Simulation summary

Task: estimate the r²SCAN result for GaScN2 (R-3m) (+1% uniaxial strain along [0001]).
Answer: V/N 10.5 Å³/atom